Simulation summary

## W GB diffusion in fcc Ir (along the Σ7 (321)[-111] symmetric tilt GB)
PBEsol results
remark: the same calculation in r2SCAN missed its lab check
migration barrier of the pair of substitutional W and a vacancy on Ir sites (along [-111]): 1.63 eV
migration barrier of the pair of substitutional W and a vacancy on Ir sites (along [1-45]): 1.63 eV